Calculated properties

Compound & Theory & Remark & Reaction energy with each species adsorbed separately [eV] \\
\hline
dissociation step *SiClCH3 → *CH3 + *SiCl on the (0001) facet of Ru & rev-vdW-DF2 & not checked against measurements & -0.11 \\